Computed values

compound & symmetry & theory & total magnetic moment per atom [μ_B/atom] \\
\hline
tetragonal LaOsSi & P4/nmm, no. 129 & PBE & 0.0 \\